Relaxed structures from a DFT study of an N vacancy near the interface of Si3N4 on the polar faces of Al0.25Ga0.75N

They can include metastable forms and reference structures, such as a clean host or a free molecule. Learned potentials proposed many of the starting structures, and made any amorphous part.

A periodic cell (Al20Ga55H21N145Si50, charge +3), relaxed in r2SCAN:
291
Lattice="11.4786 0 0 -0.4415 11.4701 0 -0.3003 -0.2072 23.7841" pbc="T T T"
H 7.293 10.298 0.024
N 10.195 1.194 0.474
N 0.037 6.628 0.54
N 9.171 4.402 0.68
N 6.987 1.974 0.785
N 3.829 2.712 0.832
N 0.745 3.518 0.838
N 6.085 5.023 0.765
N 2.12 8.896 0.842
N 10.56 9.676 0.822
N 4.298 11.078 0.774
N 8.299 7.364 0.922
N 5.241 8.04 0.907
N 1.634 0.415 0.974
N 3.09 5.8 0.975
N 7.469 10.415 1.011
Ga 8.741 2.491 1.242
Ga 10.131 7.855 1.333
Al 9.249 10.96 1.323
Ga 6.536 0.267 1.422
Ga 3.371 0.892 1.445
Al 0.388 1.684 1.36
Ga 5.686 3.185 1.398
Ga 10.944 4.869 1.403
Ga 7.833 5.566 1.448
Al 4.774 6.271 1.449
Ga 1.771 7.056 1.383
Al 0.829 10.171 1.424
Ga 2.567 4.075 1.462
Ga 6.985 8.626 1.55
Ga 3.9 9.327 1.495
N 8.788 2.501 3.248
N 9.231 10.92 3.246
N 0.355 1.746 3.272
N 10.961 4.839 3.315
N 10.098 7.832 3.295
N 0.849 10.069 3.335
N 6.525 0.197 3.368
N 3.484 0.947 3.386
N 5.659 3.311 3.352
N 2.572 4.052 3.403
N 7.821 5.539 3.371
N 4.815 6.321 3.366
N 1.729 7.105 3.375
N 3.893 9.315 3.419
N 6.947 8.602 3.459
Ga 1.679 0.439 3.927
Ga 10.094 1.229 3.943
Ga 6.994 2.003 3.928
Ga 9.196 4.273 3.945
Al 3.037 5.822 3.93
Ga 10.538 9.625 3.95
Ga 3.901 2.747 3.986
Ga 0.8 3.51 3.964
Al 6.081 5.047 3.968
Ga -0.044 6.602 3.991
Ga 8.332 7.333 3.976
Al 5.211 8.072 4.011
Al 2.136 8.853 3.997
Ga 7.452 10.427 3.968
Ga 4.343 11.136 4.032
N 1.687 0.446 5.9
N 10.098 1.208 5.899
N 6.983 1.949 5.899
N 3.888 2.743 5.928
N 0.773 3.532 5.919
N 9.247 4.284 5.896
N 6.095 5.033 5.854
N 2.991 5.838 5.852
N 8.333 7.344 5.928
N 5.187 8.121 5.892
N 2.161 8.847 5.9
N 10.527 9.6 5.934
N 7.423 10.448 5.923
N -0.037 6.546 5.954
N 4.367 11.123 5.984
Al 6.545 0.207 6.527
Ga 8.756 2.483 6.502
Ga 5.664 3.248 6.527
Ga 2.566 4.043 6.519
Al 10.976 4.781 6.51
Ga 7.862 5.532 6.478
Ga 4.768 6.313 6.512
Al 1.72 7.092 6.484
Ga 6.969 8.64 6.487
Al 3.892 9.362 6.519
Ga 0.829 10.132 6.546
Ga 9.209 10.9 6.538
Ga 3.452 0.956 6.557
Ga 0.383 1.728 6.557
Ga 10.098 7.819 6.592
N 6.542 0.208 8.434
N 8.753 2.493 8.448
N 10.982 4.789 8.41
N 7.824 5.542 8.419
N 1.705 7.106 8.378
N 6.965 8.62 8.437
N 3.926 9.326 8.412
N 3.43 1.003 8.524
N 0.417 1.7 8.534
N 5.631 3.281 8.489
N 2.608 4.007 8.484
N 4.818 6.314 8.474
N 0.854 10.194 8.532
N 9.216 10.903 8.5
Ga 9.192 4.299 9.018
Al 6.097 5.029 9.042
Ga -0.062 6.602 8.98
Ga 8.311 7.337 8.97
Al 5.225 8.084 9.021
Ga 10.085 1.257 9.114
Ga 6.976 1.993 9.086
Al 3.901 2.759 9.098
Ga 0.846 3.518 9.132
Ga 3.014 5.811 9.085
Ga 2.166 8.855 9.117
Ga 7.424 10.406 9.087
Ga 4.314 11.133 9.061
Al 1.739 0.478 9.175
Ga 10.611 9.872 9.284
N 9.194 4.316 10.939
N 6.133 5.01 10.938
N -0.034 6.669 10.904
N 8.372 7.395 10.875
N 5.219 8.087 10.908
N 3.905 2.772 11.005
N 2.962 5.846 11.038
N 7.436 10.415 11.044
N 4.265 11.053 11.004
N 1.693 0.464 11.101
N 10.07 1.302 11.056
N 7.04 1.982 11.06
N 0.818 3.508 11.133
N 2.184 8.813 11.08
N 10.565 9.777 11.231
Ga 10.96 4.878 11.503
Ga 4.787 6.276 11.544
Ga 6.99 8.601 11.542
Ga 6.465 0.17 11.58
Al 8.784 2.585 11.574
Ga 5.678 3.235 11.617
Ga 7.869 5.626 11.556
Ga 10.102 7.915 11.597
Al 3.938 9.271 11.598
Ga 3.487 0.974 11.711
Al 0.352 1.718 11.66
Al 1.666 7.081 11.653
Ga 2.607 4.06 11.766
Ga 9.111 11.051 11.785
Ga 0.974 10.132 11.884
H 0.227 1.522 13.239
H 3.743 1.135 13.293
N 6.105 0.007 13.414
N 8.939 2.954 13.379
N 10.79 5.216 13.43
N 6.98 8.286 13.43
N 8.075 5.785 13.474
N 5.007 6.112 13.45
N 1.396 7.146 13.534
N 9.992 7.827 13.485
N 4.058 8.695 13.548
N 5.586 3.145 13.735
N 2.975 4.276 13.673
N 9.033 -0.001 13.799
H -0.021 4.546 13.843
N 1.569 9.827 13.814
H 6.564 3.389 13.937
Si 9.145 4.575 13.92
H 4.26 9.63 13.942
Si 8.393 7.426 14
Si 5.49 7.631 14.034
Si -0.217 6.846 14.11
Si 4.592 4.656 14.222
H 0.447 2.672 14.287
Si 2.386 8.343 14.303
Si 5.624 1.345 14.428
H 9.334 10.978 14.356
Si 6.968 11.182 14.478
Si 8.845 1.73 14.559
N 0.544 3.416 14.995
N 7.268 1.384 15.138
Si 2.15 3.935 15.137
Si 0.886 10.605 15.105
N 1.525 0.809 15.368
N 10.662 10.658 15.527
N 9.2 4.343 15.59
N 3.337 2.775 15.726
N 5.689 7.66 15.746
N 8.463 7.861 15.707
N 4.661 0.494 15.757
N 10.095 1.851 15.765
N 6.586 10.18 15.781
N -0.382 6.802 15.863
Si 10.607 3.474 16.023
N 4.726 4.844 15.951
N 2.809 8.047 15.998
Si -0.107 0.817 16.133
Si 3.023 1.183 16.121
H 9.03 5.134 16.196
N 1.954 5.28 16.256
Si 7.036 8.592 16.293
Si 9.802 7.591 16.746
Si 4.375 7.935 16.743
N 1.274 10.02 16.74
Si 4.554 3.36 16.844
Si 5.273 10.881 16.766
H 6.439 2.079 16.935
Si 0.488 5.765 17.006
Si 3.452 5.412 17.058
Si -0.376 10.205 17.147
N 4.23 9.592 17.358
N 11.073 4.219 17.466
Si 2.497 9.17 17.45
N 5.69 2.357 17.576
H 6.809 6.045 17.689
N 2.592 1.358 17.774
N 10.292 8.921 17.792
N -0.141 0.323 17.86
N 9.401 6.443 17.945
N 6.843 0.123 18.027
N 3.495 4.01 18.049
N 4.06 6.716 17.953
N 7.077 8.772 18.005
H 1.956 0.655 18.128
N 0.602 6.754 18.444
H 8.745 2.143 18.507
Si 7.929 5.99 18.642
Si 7.367 10.365 18.735
Si 2.671 2.73 18.794
Si 10.063 3.887 18.906
Si 5.904 1.272 19.015
N 9.645 2.21 18.976
N 8.361 4.432 19.197
Si 10.568 6.516 19.231
N 2.108 8.851 19.182
Si 10.36 0.691 19.277
N 8.974 10.679 19.354
Si 10.102 9.309 19.489
Si 6.504 8.134 19.57
Si 4.278 6.288 19.679
N 4.979 -0.072 19.811
N 1.309 3.029 19.829
Si 1.607 7.271 19.79
N 10.942 4.98 19.93
N 3.832 2.294 19.954
N 5.427 4.908 20.006
N 2.567 5.864 20.126
N 7.508 6.872 20.098
N 4.897 7.927 20.126
N 6.402 2.482 20.218
N 9.889 7.779 20.176
N 6.642 9.759 20.175
N 2.139 0.322 20.348
Si 7.12 4.045 20.296
N -0.032 9.885 20.45
Si 1.715 10.066 20.428
Si 1.138 4.655 20.477
Si 3.771 0.738 20.646
Si 4.894 3.375 20.608
Si 4.781 9.733 20.663
Si 1.121 1.591 20.91
N 10.983 0.931 20.996
H -0.398 10.688 20.981
Si 8.688 7.373 21.342
N 0.682 7.364 21.398
H 0.163 8.243 21.376
N 3.129 9.877 21.526
Si 7.255 10.1 21.777
N 8.36 0.286 22.014
N 7.344 4.321 22.032
N 0.778 4.828 22.188
N 9.546 6.025 22.213
N 8.198 8.748 22.184
N 4.068 0.942 22.323
N 4.5 3.647 22.261
N 5.525 10.147 22.261
H 7.559 0.828 22.362
Si 9.802 1.253 22.377
N 1.66 2.285 22.399
N 10.107 3.034 22.374
H 5.464 6.138 22.388
Si -0.168 6.237 22.508
Si 8.953 4.399 22.692
Si 5.761 4.751 22.798
Si 4.045 10.827 22.812
Si 3.42 2.409 22.898
Si 0.364 3.346 22.899
H 1.892 8.672 23.605
H 10.207 9.447 23.582
H 7.935 7.316 23.696
H 4.978 7.897 23.67

A periodic cell (Al20Ga55H21N145Si50, charge +3), relaxed in r2SCAN:
291
Lattice="11.4786 0 0 -0.4415 11.4701 0 -0.3003 -0.2072 23.7841" pbc="T T T"
H 7.247 10.333 0.018
N 10.193 1.199 0.474
N 0.036 6.626 0.549
N 9.172 4.4 0.678
N 6.987 1.98 0.794
N 3.828 2.713 0.831
N 0.746 3.515 0.836
N 6.085 5.026 0.761
N 2.123 8.896 0.826
N 10.555 9.674 0.828
N 4.301 11.08 0.776
N 8.302 7.367 0.934
N 5.237 8.041 0.9
N 1.633 0.415 0.958
N 3.099 5.798 0.968
N 7.459 10.425 1.002
Ga 8.743 2.489 1.214
Al 0.397 1.676 1.338
Ga 1.792 7.048 1.337
Ga 10.138 7.848 1.313
Al 9.239 10.973 1.283
Ga 6.525 0.278 1.407
Ga 3.361 0.894 1.416
Ga 5.68 3.189 1.373
Ga 2.571 4.084 1.438
Ga 10.947 4.859 1.374
Ga 7.827 5.557 1.417
Al 4.767 6.267 1.43
Al 0.839 10.184 1.386
Ga 6.974 8.638 1.513
Ga 3.897 9.332 1.475
N 8.785 2.506 3.248
N 9.216 10.938 3.223
N 0.35 1.745 3.269
N 5.654 3.313 3.347
N 10.961 4.826 3.303
N 10.094 7.835 3.336
N 0.857 10.071 3.315
N 6.522 0.2 3.367
N 3.488 0.948 3.377
N 2.57 4.047 3.398
N 7.816 5.53 3.359
N 4.826 6.326 3.365
N 1.742 7.111 3.365
N 6.933 8.616 3.442
N 3.887 9.318 3.412
Ga 1.685 0.445 3.886
Ga 10.09 1.242 3.924
Ga 6.99 2.009 3.9
Ga 0.808 3.5 3.942
Ga 9.196 4.27 3.921
Al 6.073 5.041 3.947
Al 3.047 5.817 3.884
Ga -0.002 6.57 3.909
Ga 8.279 7.322 3.9
Ga 10.546 9.682 3.862
Ga 7.446 10.438 3.943
Ga 3.899 2.746 3.962
Al 5.199 8.075 3.989
Al 2.135 8.856 3.974
Ga 4.34 11.14 4.013
N 6.096 5.031 5.844
N 2.995 5.836 5.835
N 1.688 0.445 5.887
N 10.094 1.21 5.897
N 6.984 1.95 5.89
N 3.888 2.742 5.917
N 0.773 3.531 5.913
N 9.248 4.29 5.892
N -0.024 6.536 5.94
N 8.304 7.343 5.916
N 5.18 8.126 5.883
N 2.152 8.85 5.893
N 10.532 9.646 5.89
N 7.425 10.45 5.918
N 4.369 11.123 5.977
Ga 10.105 7.836 6.072
Al 6.542 0.212 6.514
Ga 3.456 0.957 6.535
Ga 0.384 1.724 6.533
Ga 8.75 2.483 6.486
Ga 5.66 3.24 6.505
Ga 2.57 4.04 6.495
Al 10.974 4.767 6.488
Ga 7.857 5.516 6.45
Ga 4.771 6.311 6.484
Al 1.74 7.095 6.455
Ga 6.948 8.659 6.463
Al 3.884 9.371 6.503
Ga 0.836 10.141 6.53
Ga 9.199 10.911 6.532
N 6.546 0.206 8.428
N 8.746 2.506 8.438
N 10.985 4.759 8.397
N 7.809 5.511 8.402
N 1.753 7.105 8.36
N 6.908 8.649 8.423
N 3.893 9.339 8.4
N 3.436 0.999 8.508
N 0.413 1.675 8.522
N 5.624 3.263 8.472
N 2.611 4.001 8.474
N 4.844 6.316 8.46
N 0.839 10.184 8.529
N 9.213 10.891 8.504
Ga 9.192 4.293 9.042
Al 6.069 4.982 9.047
Al 5.159 8.106 9.024
Ga 10.066 1.284 9.117
Ga 6.97 1.99 9.094
Al 3.905 2.746 9.099
Ga 0.875 3.453 9.147
Ga 3.082 5.782 9.094
Ga 0.239 6.329 9.111
Ga 7.932 7.243 9.089
Ga 2.158 8.867 9.146
Ga 7.418 10.423 9.118
Ga 4.317 11.138 9.067
Al 1.765 0.481 9.168
Ga 10.66 10.11 9.419
N 9.195 4.318 10.947
N 6.134 5.006 10.932
N -0.017 6.651 10.924
N 8.367 7.397 10.878
N 5.216 8.093 10.903
N 3.905 2.769 10.994
N 2.965 5.845 11.027
N 4.265 11.053 11.002
N 1.682 0.449 11.077
N 10.062 1.297 11.055
N 7.039 1.989 11.057
N 0.818 3.494 11.13
N 2.185 8.814 11.091
N 7.434 10.425 11.063
N 10.567 9.801 11.288
Ga 6.453 0.187 11.612
Al 8.777 2.583 11.594
Ga 10.957 4.841 11.567
Ga 7.859 5.601 11.611
Ga 4.79 6.277 11.572
Ga 10.11 7.923 11.601
Ga 6.97 8.628 11.587
Al 3.942 9.279 11.63
Ga 3.475 0.976 11.722
Al 0.352 1.698 11.67
Ga 5.666 3.227 11.655
Al 1.698 7.084 11.704
Ga 2.615 4.054 11.805
Ga 9.089 11.072 11.864
Ga 1.001 10.139 11.954
H 0.226 1.465 13.235
H 3.627 1.104 13.285
N 6.1 0.04 13.435
N 8.951 2.954 13.387
N 6.987 8.272 13.436
N 10.805 5.21 13.456
N 8.089 5.779 13.493
N 5.018 6.112 13.451
N 1.395 7.167 13.544
N 9.997 7.819 13.47
N 4.068 8.7 13.555
N 5.581 3.149 13.727
N 2.956 4.291 13.657
N 9.035 0 13.822
N 1.59 9.841 13.83
H 6.553 3.404 13.944
H -0.008 4.54 13.897
Si 9.156 4.571 13.953
Si 8.403 7.426 14.018
H 4.27 9.629 13.967
Si -0.206 6.852 14.131
Si 5.492 7.619 14.057
Si 4.558 4.663 14.227
H 0.454 2.646 14.311
Si 2.396 8.346 14.338
H 9.337 10.983 14.395
Si 5.627 1.364 14.493
Si 6.961 11.199 14.507
Si 8.852 1.745 14.591
N 0.553 3.407 14.991
Si 2.178 3.907 15.129
Si 0.901 10.616 15.127
N 7.279 1.4 15.164
N 1.529 0.817 15.377
N 10.673 10.655 15.532
N 9.209 4.325 15.611
N 3.382 2.747 15.7
N 8.473 7.87 15.708
N 4.667 0.475 15.775
N 10.112 1.846 15.772
N 5.697 7.662 15.756
N 6.59 10.18 15.789
N 4.714 4.847 15.948
N -0.383 6.802 15.867
Si 10.63 3.466 16.042
N 2.814 8.048 16.006
Si 3.028 1.19 16.149
Si -0.093 0.812 16.154
H 9.034 5.105 16.234
N 1.952 5.266 16.241
Si 7.042 8.596 16.309
N 1.285 10.019 16.75
Si 9.807 7.591 16.761
Si 4.377 7.932 16.759
Si 5.271 10.869 16.796
Si 4.544 3.355 16.851
H 6.448 2.094 16.954
Si 0.505 5.759 17.015
Si 3.442 5.403 17.06
Si -0.368 10.198 17.159
N 4.245 9.58 17.386
N 11.085 4.218 17.475
Si 2.51 9.17 17.468
N 5.701 2.377 17.592
H 6.812 6.045 17.694
N 2.593 1.362 17.789
N 10.296 8.919 17.798
N -0.141 0.316 17.866
N 9.399 6.432 17.94
N 6.853 0.124 18.036
N 4.056 6.708 17.956
N 7.086 8.77 18.013
N 3.489 4.012 18.053
H 2.045 0.621 18.2
N 0.606 6.755 18.444
H 8.733 2.147 18.542
Si 7.928 5.991 18.653
Si 7.374 10.364 18.745
Si 2.67 2.739 18.798
Si 10.066 3.888 18.919
Si 5.914 1.279 19.021
N 9.649 2.209 18.978
N 8.359 4.429 19.2
Si 10.567 6.515 19.229
N 2.108 8.853 19.195
Si 10.361 0.685 19.28
N 8.98 10.673 19.365
Si 10.11 9.298 19.507
Si 6.501 8.124 19.579
Si 4.275 6.28 19.684
N 4.98 -0.067 19.816
N 1.297 3.03 19.828
Si 1.607 7.271 19.8
N 10.933 4.984 19.94
N 3.815 2.303 19.977
N 5.426 4.905 20.025
N 2.564 5.862 20.133
N 7.498 6.861 20.106
N 4.893 7.925 20.13
N 6.403 2.477 20.241
N 9.898 7.771 20.176
N 6.643 9.752 20.181
Si 7.11 4.046 20.294
N 2.142 0.32 20.362
Si 1.716 10.066 20.441
Si 1.131 4.658 20.473
N -0.028 9.888 20.461
Si 3.774 0.742 20.65
Si 4.895 3.371 20.613
Si 4.782 9.732 20.662
Si 1.127 1.596 20.907
N 10.987 0.936 20.998
H -0.388 10.702 20.976
Si 8.691 7.374 21.327
N 0.705 7.373 21.423
H 0.164 8.238 21.38
N 3.136 9.875 21.538
Si 7.262 10.089 21.777
N 8.367 0.28 22.013
N 7.345 4.325 22.037
N 0.778 4.831 22.192
N 9.545 6.031 22.226
N 8.206 8.741 22.198
H 7.554 0.838 22.303
N 4.07 0.943 22.332
N 4.502 3.651 22.27
N 5.532 10.144 22.272
Si 9.804 1.257 22.353
N 1.663 2.291 22.399
N 10.104 3.036 22.378
H 5.467 6.154 22.398
Si -0.166 6.241 22.489
Si 8.955 4.404 22.678
Si 5.76 4.758 22.781
Si 4.048 10.827 22.803
Si 3.419 2.414 22.888
Si 0.367 3.347 22.889
H 1.901 8.675 23.587
H 10.194 9.432 23.586
H 7.956 7.329 23.704
H 4.965 7.897 23.662

A periodic cell (Al20Ga55H21N145Si50, charge +1), relaxed in r2SCAN:
291
Lattice="11.4786 0 0 -0.4415 11.4701 0 -0.3003 -0.2072 23.7841" pbc="T T T"
H 7.295 10.309 0.026
N 10.194 1.195 0.481
N 0.038 6.627 0.544
N 9.172 4.404 0.684
N 6.988 1.976 0.787
N 3.828 2.711 0.835
N 0.747 3.518 0.841
N 6.086 5.024 0.769
N 2.12 8.895 0.848
N 10.559 9.675 0.827
N 4.3 11.076 0.776
N 8.3 7.366 0.923
N 5.242 8.04 0.913
N 1.631 0.409 0.961
N 3.096 5.803 0.958
N 7.47 10.417 1.015
Ga 8.741 2.49 1.234
Ga 10.136 7.851 1.327
Al 9.251 10.963 1.32
Ga 6.533 0.271 1.415
Ga 3.358 0.89 1.433
Al 0.4 1.675 1.353
Ga 5.684 3.185 1.39
Ga 10.949 4.869 1.397
Ga 7.831 5.566 1.443
Al 4.761 6.266 1.446
Ga 1.784 7.045 1.373
Al 0.832 10.181 1.421
Ga 2.574 4.091 1.453
Ga 6.985 8.627 1.544
Ga 3.899 9.328 1.491
N 9.231 10.921 3.249
N 0.353 1.749 3.274
N 8.788 2.503 3.252
N 10.961 4.84 3.315
N 10.098 7.832 3.296
N 0.847 10.066 3.341
N 6.525 0.197 3.369
N 3.487 0.947 3.385
N 5.658 3.314 3.353
N 2.572 4.049 3.404
N 7.822 5.54 3.372
N 4.821 6.324 3.372
N 1.727 7.107 3.38
N 3.892 9.314 3.421
N 6.948 8.604 3.459
Ga 1.679 0.439 3.911
Ga 10.095 1.232 3.94
Ga 6.993 2.006 3.919
Ga 9.198 4.274 3.94
Al 3.038 5.822 3.913
Ga 10.54 9.624 3.947
Ga 3.899 2.747 3.98
Ga 0.802 3.511 3.959
Al 6.081 5.048 3.965
Ga -0.041 6.603 3.987
Ga 8.333 7.333 3.972
Al 5.211 8.072 4.008
Al 2.134 8.851 3.994
Ga 7.452 10.429 3.964
Ga 4.341 11.138 4.027
N 2.992 5.839 5.847
N 1.687 0.446 5.896
N 10.097 1.208 5.9
N 6.983 1.95 5.897
N 3.889 2.743 5.926
N 0.772 3.533 5.919
N 9.248 4.285 5.896
N 6.097 5.034 5.854
N 8.333 7.345 5.927
N 5.188 8.124 5.892
N 2.162 8.849 5.901
N 10.525 9.599 5.936
N 7.423 10.449 5.923
N -0.039 6.546 5.956
N 4.368 11.124 5.984
Al 6.545 0.208 6.525
Ga 8.755 2.484 6.5
Ga 5.663 3.249 6.524
Ga 2.567 4.045 6.513
Al 10.976 4.781 6.509
Ga 7.862 5.533 6.478
Ga 4.768 6.313 6.507
Al 1.721 7.093 6.479
Ga 6.969 8.641 6.487
Al 3.893 9.364 6.518
Ga 0.829 10.133 6.543
Ga 9.209 10.9 6.539
Ga 3.452 0.957 6.553
Ga 0.384 1.729 6.553
Ga 10.097 7.818 6.598
N 6.542 0.21 8.433
N 8.752 2.495 8.446
N 10.983 4.789 8.408
N 7.824 5.544 8.418
N 1.705 7.109 8.373
N 6.965 8.623 8.438
N 3.926 9.328 8.41
N 3.43 1.004 8.52
N 0.417 1.701 8.531
N 5.632 3.284 8.485
N 2.609 4.009 8.478
N 4.819 6.316 8.469
N 0.853 10.194 8.529
N 9.215 10.904 8.502
Ga 9.193 4.301 9.021
Al 6.096 5.03 9.046
Ga -0.059 6.6 8.983
Ga 8.315 7.339 8.972
Al 5.224 8.085 9.024
Ga 10.084 1.26 9.115
Ga 6.974 1.996 9.092
Al 3.902 2.761 9.1
Ga 0.848 3.519 9.135
Ga 3.015 5.812 9.087
Ga 2.167 8.856 9.121
Ga 7.423 10.409 9.095
Ga 4.314 11.135 9.066
Al 1.739 0.478 9.174
Ga 10.613 9.883 9.296
N 9.194 4.318 10.938
N 6.132 5.011 10.936
N -0.033 6.67 10.902
N 8.373 7.397 10.874
N 5.218 8.091 10.906
N 3.904 2.775 10.998
N 2.959 5.851 11.029
N 7.433 10.419 11.049
N 4.264 11.055 11.004
N 1.688 0.463 11.091
N 10.067 1.302 11.055
N 7.039 1.987 11.06
N 0.816 3.507 11.129
N 2.186 8.817 11.079
N 10.565 9.78 11.237
Ga 10.963 4.878 11.512
Ga 6.989 8.601 11.549
Ga 6.461 0.177 11.596
Al 8.782 2.588 11.578
Ga 5.671 3.237 11.635
Ga 7.866 5.627 11.566
Ga 4.782 6.278 11.555
Ga 10.103 7.915 11.605
Al 3.94 9.273 11.608
Ga 3.481 0.981 11.715
Al 0.352 1.716 11.659
Al 1.668 7.084 11.662
Ga 2.606 4.066 11.787
Ga 9.107 11.054 11.8
Ga 0.979 10.135 11.902
H 0.227 1.499 13.232
H 3.693 1.124 13.287
N 6.097 0.024 13.425
N 8.947 2.954 13.379
N 10.8 5.216 13.433
N 5.01 6.116 13.448
N 6.984 8.282 13.429
N 8.085 5.783 13.474
N 1.39 7.165 13.53
N 9.994 7.831 13.487
N 4.061 8.701 13.547
N 5.578 3.15 13.724
N 2.954 4.286 13.654
N 9.028 0.002 13.804
N 1.578 9.841 13.816
H 6.551 3.404 13.94
H -0.008 4.548 13.853
Si 9.154 4.576 13.923
H 4.264 9.633 13.949
Si 8.397 7.425 14.003
Si 5.492 7.625 14.037
Si -0.211 6.852 14.115
Si 4.556 4.664 14.214
H 0.445 2.657 14.292
Si 2.387 8.347 14.312
H 9.328 10.982 14.366
Si 5.614 1.356 14.461
Si 6.959 11.194 14.49
Si 8.844 1.738 14.569
N 0.55 3.404 14.99
N 7.269 1.396 15.148
Si 2.173 3.907 15.118
Si 0.894 10.613 15.113
N 1.524 0.814 15.376
N 10.667 10.656 15.53
N 9.207 4.335 15.589
N 3.371 2.746 15.703
N 5.69 7.664 15.746
N 8.464 7.863 15.707
N 4.661 0.474 15.769
N 10.1 1.848 15.765
N 6.59 10.183 15.786
N 4.709 4.844 15.943
N -0.384 6.799 15.862
Si 10.62 3.469 16.022
N 2.807 8.05 15.996
Si -0.1 0.815 16.141
Si 3.023 1.187 16.143
H 9.038 5.121 16.203
N 1.949 5.262 16.241
Si 7.036 8.594 16.297
Si 9.803 7.589 16.749
Si 4.37 7.933 16.743
N 1.28 10.022 16.746
Si 4.539 3.353 16.841
Si 5.267 10.87 16.781
H 6.432 2.082 16.936
Si 0.499 5.758 17.005
Si 3.44 5.401 17.053
Si -0.371 10.202 17.152
N 4.241 9.58 17.378
N 11.073 4.216 17.465
Si 2.506 9.168 17.453
N 5.696 2.375 17.584
H 6.809 6.047 17.689
N 2.594 1.358 17.789
N 10.294 8.92 17.792
N -0.147 0.319 17.861
N 9.396 6.436 17.938
N 4.052 6.709 17.949
N 6.849 0.125 18.032
N 7.081 8.771 18.008
N 3.488 4.011 18.052
H 2.041 0.619 18.196
N 0.603 6.752 18.44
H 8.74 2.143 18.514
Si 7.925 5.993 18.647
Si 7.369 10.364 18.738
Si 2.668 2.738 18.794
Si 10.061 3.888 18.907
Si 5.912 1.281 19.014
N 9.643 2.209 18.977
N 8.353 4.43 19.196
Si 10.565 6.514 19.224
N 2.105 8.852 19.188
Si 10.358 0.686 19.278
N 8.975 10.674 19.361
Si 10.106 9.298 19.498
Si 6.499 8.127 19.573
Si 4.271 6.281 19.675
N 4.976 -0.061 19.812
N 1.294 3.029 19.825
Si 1.602 7.271 19.794
N 10.928 4.981 19.932
N 3.809 2.306 19.981
N 5.422 4.907 20.021
N 2.561 5.862 20.128
N 7.496 6.864 20.101
N 4.89 7.926 20.125
N 6.398 2.48 20.235
N 9.896 7.771 20.172
N 6.637 9.755 20.175
Si 7.108 4.049 20.295
N 2.139 0.321 20.364
Si 1.714 10.066 20.435
Si 1.123 4.656 20.47
N -0.031 9.89 20.452
Si 4.892 3.374 20.614
Si 3.771 0.745 20.651
Si 4.778 9.737 20.658
Si 1.123 1.597 20.909
N 10.983 0.937 20.998
H -0.391 10.702 20.969
Si 8.691 7.374 21.324
N 0.702 7.37 21.418
H 0.16 8.233 21.375
N 3.133 9.877 21.531
Si 7.256 10.093 21.775
N 8.363 0.282 22.016
N 7.345 4.324 22.037
N 0.772 4.828 22.186
N 9.544 6.03 22.22
N 8.202 8.746 22.183
H 7.556 0.832 22.334
N 4.067 0.942 22.332
N 4.504 3.649 22.272
N 5.527 10.146 22.265
Si 9.803 1.255 22.371
N 1.662 2.293 22.399
N 10.103 3.034 22.383
H 5.468 6.145 22.4
Si -0.165 6.242 22.499
Si 8.954 4.405 22.689
Si 5.761 4.753 22.796
Si 4.045 10.826 22.808
Si 3.418 2.412 22.896
Si 0.366 3.349 22.898
H 1.889 8.672 23.61
H 10.207 9.448 23.586
H 7.943 7.319 23.695
H 4.975 7.894 23.675
